{"compound": "Sb2GaPAs2", "space_group": "Imm2", "method": "r2SCAN", "remark": "doubtful: it relaxed to a cell whose proportions differ from the given one's by over 8%", "V/N [Å³ per atom]": 28.2}
{"compound": "UBi2O6", "space_group": "P-3m1", "method": "LDA+U", "V/N [Å³ per atom]": 13.5}
{"compound": "Pt4Zn3Al", "space_group": "I4/mmm", "method": "TM", "V/N [Å³ per atom]": 14.0}
{"compound": "TaMo2Se2Te4", "space_group": "P3m1", "method": "rev-vdW-DF2", "V/N [Å³ per atom]": 24.9}